{"formula": "one Pb atom on free-standing pristine monolayer 1H-MoSe2", "case": "where it lands, in a periodic sheet of 81 atoms", "xc": "HSE06+rVV10 on r2SCAN+rVV10 geometries", "energy of the highest occupied state referenced to the atom-side vacuum level [eV]": -4.60, "absolute LUMO level on the vacuum scale, atom side [eV]": -3.73}
{"formula": "the Σ9 (221) twin boundary in B20 CoSi", "xc": "PBEsol + Landauer transport", "remark": "the same calculation in r2SCAN missed its lab check on pure metals' clean boundaries; sensitive to the cell, as the crystal has few channels; its magnetic state is unsure", "specific resistance, ↑ spin channel only [fΩ m²]": 52.3, "spin-down specific resistance [fΩ m²]": 52.3}
{"formula": "the reaction cyclo[CCCHCHCHCH]* → cyclo[CCCCHCHCH]* + H* on Si/Ti-terminated C54-TiSi2(131) (axes a < b < c)", "xc": "harmonic transition-state theory on RPBE//rev-vdW-DF2", "log₁₀ of the forward rate constant kf (s⁻¹) at 200 °C": -0.5, "log₁₀ of the forward rate constant kf (s⁻¹) at 300 °C": 1.9, "log₁₀ of the forward rate constant kf (s⁻¹) at 400 °C": 3.6, "common logarithm of the rate constant of the back reaction in s⁻¹ per site, at 300 °C and unit coverages": 5.8}
{"formula": "cubic Pt", "sg": "Fm-3m", "case": "(7 -1 1)-oriented surface, unreconstructed, vicinal to (100)", "xc": "RPBE on rescaled PBEsol geometries", "remark": "not checked against measurements", "surface energy σ [J m-2]": 1.57}
{"formula": "1L-WS2 on polar 1L α-In2Se3", "case": "√7×√7 on 2×2 cells, rotated by 19°, the polar layer strained to fit, the polar layer's dipole away from WS2, which lies on its sixfold side", "xc": "rev-vdW-DF2", "remark": "not checked against measurements", "E_VBM − E_vac (top side) [eV]": -5.938, "conduction band minimum relative to the top vacuum level [eV]": -5.671}
{"formula": "monoclinic HfO2", "sg": "P2_1/c", "case": "zirconium atom occupying a hafnium lattice site complexed with a copper interstitial defect (Zr_Hf–Cu_i), charge -1", "xc": "r2SCAN", "remark": "such values missed their lab check", "defect-induced change in the 1s binding energy of one oxygen atom 3.1 Å from the center of the defect (initial-state model, relative to the perfect crystal) [eV]": -0.30, "defect-induced change in the 1s binding energy of one oxygen atom 3.2 Å from the center of the defect (initial-state model, relative to the perfect crystal) [eV]": 0.44, "initial-state O 1s BE shift vs. the perfect crystal (avg. of 2 atoms, 3.4 Å from defect center) [eV]": -0.28, "defect-induced change in the 1s binding energy of one oxygen atom 3.5 Å from the center of the defect (initial-state model, relative to the perfect crystal) [eV]": -0.14, "defect-induced change in the 1s binding energy of one oxygen atom 4.6 Å from the center of the defect (initial-state model, relative to the perfect crystal) [eV]": -0.41}
{"formula": "CH3CH2NHCH3* → CH3CHNHCH3* + H* on Co/Si-terminated CoSi2(110)", "xc": "harmonic transition-state theory on rev-vdW-DF2", "remark": "this method missed its lab check on barriers", "log₁₀ of the forward rate constant kf (s⁻¹) at 200 °C": 4.1, "log₁₀ of the forward rate constant kf (s⁻¹) at 300 °C": 5.6, "log₁₀ of the forward rate constant kf (s⁻¹) at 400 °C": 6.6, "common logarithm of the rate constant of the back reaction in s⁻¹ per site, at 300 °C and unit coverages": 4.3, "log10 of the reactive sticking coefficient at 300 °C": -1.7}
{"formula": "orthorhombic CaAu2", "sg": "Imma", "case": "averaged over orientations, single crystal with fully diffuse surfaces", "xc": "r2SCAN + a Boltzmann size-effect model", "remark": "not checked against measurements; its bulk resistivity comes from a calculation that missed its lab check", "resistivity at 295 K for a film thickness of 5 nm [uOhm cm]": 29.5, "resistivity at 295 K for a film thickness of 10 nm [uOhm cm]": 21.6, "resistivity at 295 K for a film thickness of 20 nm [uOhm cm]": 17.3, "resistivity at 295 K for a film thickness of 50 nm [uOhm cm]": 14.7}
{"formula": "aqueous cleavage of the Si-O bond of Si(OH)3-OPO(OH)2 (a cluster model of phosphosilicate glass) by HF2⁻ with NH4⁺", "case": "3 further explicit waters, etchant at 1 mol/L, its parts already together, associative path", "xc": "ωB97M-V/C-PCM//B3LYP-D4", "remark": "this method missed its lab check; the change with temperature is unreliable", "base-10 logarithm of the per-bond Eyring rate in s⁻¹ at 80 °C and a pre-associated etchant concentration of 1 mol L⁻¹": 7.5}
{"formula": "first transition state in the aqueous cleavage of the Si-O bond of Si(OSiH3)2F-OSiH3 (a cluster model of SiO2) by acetic acid", "case": "3 further explicit waters, etchant at 1 mol/L, associative path; at this point: Si-O forms", "xc": "ωB97M-V/SMD//B3LYP-D4", "Si-O WBO (bond to leaving group)": 0.71, "q_IAO(central Si) [e]": 1.93, "IAO charge on the leaving O [e]": -1.00, "Wiberg bond index (WBI) for the incipient Si–O bond": 0.24}
{"formula": "(101) face of alpha-cristobalite SiO2 carrying 4.9 hydroxyls per square nanometre as single silanols", "case": "C atom (in C10H16, which has no bond to the surface; bonded to 3 C; one of 4 alike) of reacted Sr(C5Me5)2 (split into C10H15Sr (on O) and C10H16 (with H from the slab, with no bond to the surface)), coverage 0.61 per nm²", "xc": "r2SCAN on r2SCAN+rVV10 geometries", "remark": "other products may be lower", "Bader charge on C in the ground state [e]": 0.04, "Bader atomic charge q(C) in the core-hole final state, hole charge counted [e]": -1.20, "change in adsorbate Bader electron population from the ground state to the core-hole state (overestimates electron transfer)": 0.06, "highest minus lowest initial-state C 1s core-level shift (CLS) among like atoms [eV]": 0.29}
{"formula": "alpha-Al2O3", "sg": "R-3c", "case": "calcium atom occupying an aluminum lattice site complexed with a nitrogen atom occupying an oxygen lattice site (Ca_Al–N_O), charge -1, spin 1/2, about C1 symmetry, nucleus: Al with 5 O at 1.87 to 1.99 Å and 1 N at 1.90 Å, 1.9 Å from the atom with the most spin", "xc": "HSE06", "remark": "the isotropic part lacks core polarization", "smallest-magnitude principal value of the ²⁷Al hyperfine tensor [MHz]": -27.2, "²⁷Al principal hyperfine constant Aii (middle in magnitude) [MHz]": -30.4, "principal ²⁷Al hyperfine coupling of largest magnitude [MHz]": -30.9}
{"formula": "perovskite SrTiO3 with 1 Sr replaced by Ca and 1 Ti by Zr in a supercell of 8 formula units", "case": "one quasi-random cell, stress-free, space group P1, pseudocubic axes a ≤ b ≤ c", "xc": "LDA", "remark": "not checked against measurements; the perovskite cell's tilts and polarity may come from its cation order", "average M–X–M angle between connected octahedra [deg]": 164.6, "largest departure of a unit-cell angle from 90° [deg]": 0.1}
{"formula": "In-Ga-Zn oxide (amorphous, 1:3:6 metal atomic ratio)", "case": "O atom (neighbours Ga at 1.93 Å (which has 4 O), Zn at 1.97 Å (4 O), Zn at 1.99 Å (3 O), In at 2.16 Å (5 O); 2.54 Å from the defect) at an O vacancy (charge +2; the missing O was bonded to 1 Ga and 3 Zn; nearest metals Zn at 2.0 Å, Zn at 2.5 Å, Zn at 2.8 Å, Zn at 2.8 Å and Ga at 3.0 Å)", "xc": "r2SCAN with half a core hole", "remark": "such values missed their lab check; a learned potential made the glass; includes a lasting rearrangement of the glass", "O K-edge absorption onset shift relative to the same atom without the defect [eV]": 0.00, "ΔE_centroid (O K-edge XAS, relative to the same atom without the defect) [eV]": -0.19}
{"formula": "In-Ga-Zn oxide (amorphous, 2:3:1 metal atomic ratio)", "case": "O atom (bonded to 2 Ga and 1 Zn; 3.09 Å from the defect) at an O vacancy (charge +2; the missing O was bonded to 3 In; nearest metals In at 2.2 Å, In at 2.4 Å, In at 2.7 Å, Ga at 2.8 Å and Zn at 3.3 Å)", "xc": "r2SCAN", "remark": "such values missed their lab check; a learned potential made the glass", "NQCC C_Q for ¹⁷O [MHz]": 6.09, "quadrupole asymmetry parameter η": 0.13}
{"formula": "free-standing ZrO2 slab (parent phase: monoclinic P21/c, orientation: (-111), cation layers: 6)", "case": "bare, doped with 1 Ca for Zr and 1 O vacancy per 44 Å² cell, dopants in the second cation layer", "xc": "r2SCAN+rVV10", "remark": "not checked against measurements; includes a move of the O vacancy to the surface", "site-averaged calcium effective coordination number": 6.8, "average length of the bonds formed by calcium [angstrom]": 2.328, "mean net atomic charge of Ca from Bader analysis [e]": 1.58, "distance from the O vacancy to the nearest Ca atom [angstrom]": 4.85, "change in bond vectors far from the dopant atoms (mean) [angstrom]": 0.06}
{"formula": "non-crystalline In-Zn oxide of metal composition In:Zn = 1:2", "case": "O atom (bonded to 4 Zn; 3.57 Å from the defect) at interstitial H (charge -1; as a hydroxyl; nearest metals Zn at 2.7 Å, In at 2.7 Å, Zn at 2.8 Å, Zn at 3.1 Å and Zn at 3.1 Å)", "xc": "r2SCAN", "remark": "not checked against measurements; a learned potential made the glass; it may ionize in a larger cell; metals trap two of the electrons, and in HSE06 such forms are almost never as stable as charge +1; includes a lasting rearrangement of the glass; without the cell's charged background, about 0.2 eV higher per unit of positive charge; with the core hole its sign may differ", "ΔEB(O 1s, initial state) with respect to the pristine-film O average [eV]": -0.43, "change in the atom's initial-state O 1s binding energy on introducing the defect [eV]": -0.05}
{"formula": "m-ZrO2", "case": "chlorine atom occupying an oxygen lattice site complexed with a scandium atom occupying a zirconium lattice site (Cl_O–Sc_Zr), charge +2, on the O site with 3 Zr at 2.05 to 2.16 Å, atom: O with 1 Cl at 1.73 Å, 2 Zr at 2.20 to 2.39 Å and 1 Sc at 2.34 Å, 1.7 Å from the defect", "xc": "PBEsol ΔSCF on r2SCAN geometries", "remark": "such values missed their lab check", "O 1s XPS chemical shift vs. the equivalent site in the defect-free crystal [eV]": 2.07, "ΔEB(O 1s) relative to the perfect-crystal O site average [eV]": 1.85}
{"formula": "HfZrO4", "sg": "Pc", "case": "aluminum atom occupying a zirconium lattice site complexed with a tungsten atom occupying a hafnium lattice site (Al_Zr–W_Hf), an ordered alloy, in its lowest form at each charge", "xc": "HSE06", "remark": "the supercell may bias an open shell's anisotropy; it may have changed its form; a charge isn't stable at this strain; not checked against measurements", "formation energy at +2% (001) biaxial strain relative to the unstrained crystal, q = 0 [meV]": 242}
{"formula": "elementary step SiF2N(CH3)2* → N(CH3)2* + SiF2* over (Ni,Si)-terminated NiSi(010) indexed with b < a < c", "xc": "rev-vdW-DF2", "breaking N-Si bond distance at the TS [angstrom]": 2.46, "absolute value of the transition-state imaginary frequency, frozen slab [1/cm]": 162, "net QTAIM charge on the adsorbate in the transition state [e]": -0.68, "ZPVE correction to the forward barrier height [eV]": -0.05}
{"formula": "3C-SiC", "case": "bromine atom occupying a carbon lattice site (Br_C), charge +1", "xc": "PBEsol", "remark": "from a small supercell, whose images affect the defect strongly", "diagonal element of the isotropic on-site force-constant matrix of Br [eV/Å²]": 12.6}
{"formula": "Si3N4 on the polar planes of Al0.25Ga0.75N", "case": "Ga atom (bonded to 3 N at 1.88 to 1.89 Å; 0.0 Å from the defect's centre; 1.1 Å into the Al0.25Ga0.75N from the interface at the metal face (0001) of Al0.25Ga0.75N) at a Ga dangling bond (backed by three N) (charge +1; 1.1 Å into the Al0.25Ga0.75N from the interface at the metal face (0001) of Al0.25Ga0.75N) in a stack", "xc": "r2SCAN ΔSCF on HSE06 geometries", "remark": "atoms' shifts narrowly missed their lab check; one small model of the interface", "Ga 2p binding energy minus its average over interior sites of the Al0.25Ga0.75N without the defect [eV]": 1.24}
{"formula": "the aqueous conversion of [Pb(C2H3N3)2(H2O)3]²⁺ (roughly square pyramidal, singlet, ligand bound by 2 ring N, protonated at ring N ×2) to [Pb(C2H3N3)2(H2O)]²⁺ (trigonal pyramidal, singlet, ligand bound by 2 ring N, protonated at ring N ×2)", "case": "balanced by liquid water; ligand, in any protonation state: 1,2,4-triazole", "xc": "LC-ωPBE-D3(BJ)/SMD//B3LYP-D4 with no outer waters", "remark": "not checked against measurements", "standard Gibbs free energy change at 25 °C [kJ mol⁻¹]": -11.5}
{"formula": "cubic diamond (C)", "case": "substitutional beryllium complexed with substitutional nitrogen (Be_C–N_C), charge 0, spin 1/2, about Cs symmetry", "xc": "HSE06", "total spin population on the Be atoms [electrons]": 0.12, "total spin population on the C atoms [electrons]": 0.88, "total spin population on the N atoms [electrons]": 0.00}
{"formula": "non-crystalline In-Ga oxide of metal composition In:Ga = 1:2", "case": "In atom (bonded to 6 O; 3.91 Å from the defect) at an O vacancy holding two H (charge +2; as one H on metal and a hydroxyl; the missing O was bonded to 2 In and 1 Ga; nearest metals Ga at 1.9 Å, In at 2.7 Å, Ga at 3.0 Å, Ga at 3.2 Å and In at 3.4 Å)", "xc": "r2SCAN", "remark": "not checked against measurements; a learned potential made the glass; without the cell's charged background, about 0.2 eV higher per unit of positive charge; with the core hole its sign may differ", "ΔEB(In 1s, initial state) with respect to the pristine-film In average [eV]": -0.34, "change in the atom's initial-state In 1s binding energy on introducing the defect [eV]": 0.02}
{"formula": "extra Fe atom in organosilicate low-k glass (SiCOH) with one methyl group bonded to each Si", "case": "charge 0, mean over cells' lowest sites", "xc": "DD-PBE0 on r2SCAN geometries", "remark": "not checked against measurements; the glass is a bond-switching model", "solution energy relative to an isolated Fe atom [eV]": -0.67}
{"formula": "In-Ga-Zn oxide (amorphous, 1:3:2 metal atomic ratio)", "case": "defect-free", "xc": "r2SCAN with semicore states", "remark": "such values missed their lab check; a learned potential made the glass", "¹⁷O C_Q magnitude averaged over sites and over 8 quenched models [MHz]": 4.20, "mean absolute C_Q(¹⁷O), min. of 8 quenched samples [MHz]": 3.91, "maximum over 8 quenched structures of the average absolute quadrupolar coupling C_Q for ¹⁷O [MHz]": 4.43, "1σ dispersion of the mean absolute C_Q(¹⁷O) over 8 quenched samples [MHz]": 0.16, "mean size of the quadrupole coupling C_Q of ⁶⁷Zn, mean over 8 quenched samples [MHz]": 22.5, "lowest average absolute ⁶⁷Zn quadrupole coupling constant C_Q of 8 quenched models [MHz]": 20.5}
{"formula": "CH3CH2I(ads) → CH3CHI(ads) + H(ads) on acetylacetonate-covered Mo(110) (2.3 ligands/nm²)", "case": "1.75 nm² cell, acac: acetylacetonate", "xc": "rev-vdW-DF2", "remark": "this method missed its lab check on clean surfaces' barriers; the layer has a lower arrangement that the search missed", "energy barrier for the surface reaction from the adsorbed initial state [eV]": 0.98}
{"formula": "cyclo[CH2CH2CH2CH2CH2]_ads → cyclo[CH2CH2CH2CH2CH]_ads + H_ads at the Si/Ti-terminated Ti5Si3(0001) surface", "xc": "harmonic transition-state theory on optB88-vdW//rev-vdW-DF2", "remark": "the same calculation in rev-vdW-DF2 missed its lab check on barriers; the program warned about an electronic state", "log₁₀ of the forward rate constant kf (s⁻¹) at 200 °C": 11.3, "log₁₀ of the forward rate constant kf (s⁻¹) at 300 °C": 11.5, "log₁₀ of the forward rate constant kf (s⁻¹) at 400 °C": 11.8, "common logarithm of the rate constant of the back reaction in s⁻¹ per site, at 300 °C and unit coverages": -5.5, "log10 of the reactive sticking coefficient at 300 °C": -0.5}
{"formula": "non-crystalline In-Ga oxide of metal composition In:Ga = 2:1", "case": "O atom (bonded to 3 In and 1 Ga; 2.91 Å from the defect) at an O vacancy holding one H (charge -1; as H on metal; the missing O was bonded to 2 In and 1 Ga; nearest metals Ga at 1.5 Å, In at 2.0 Å, In at 2.6 Å, In at 3.2 Å and Ga at 3.2 Å)", "xc": "r2SCAN", "remark": "such values missed their lab check; a learned potential made the glass; it may ionize in a larger cell; metals trap two of the electrons, and in HSE06 such forms are almost never as stable as charge +1", "NQCC C_Q for ¹⁷O [MHz]": 2.29, "quadrupole asymmetry parameter η": 0.43}
{"formula": "zinc-blende GaP", "sg": "F-43m", "case": "zinc atom occupying a gallium lattice site complexed with a vacant phosphorus site (Zn_Ga–Va_P), charge +1, spin 1/2, about C3v symmetry, nucleus: Ga with 4 P at 2.36 to 2.39 Å, 3.7 Å from the atom with the most spin, mean of 3 alike", "xc": "HSE06", "remark": "this charge is never the stable one; the isotropic part lacks core polarization", "isotropic hf interaction constant a of ⁶⁹Ga [MHz]": 23.4, "axial hyperfine coupling constant b of ⁶⁹Ga (with A∥ = a + 2b) [MHz]": 2.02}
{"formula": "InGaZnO4", "sg": "P2/m", "case": "Re on Ga's site, Ga and Zn ordered in rows, charge +2, spin 1, about Cs symmetry, nucleus: Ga with 4 O at 1.85 to 1.91 Å, 3.26 Å from the atom with the most spin", "xc": "DD-PBE0 on HSE06 geometries", "remark": "the isotropic part lacks core polarization", "isotropic hf interaction constant a of ⁶⁹Ga [MHz]": 40.4, "axial hyperfine coupling constant b of ⁶⁹Ga (with A∥ = a + 2b) [MHz]": 1.80}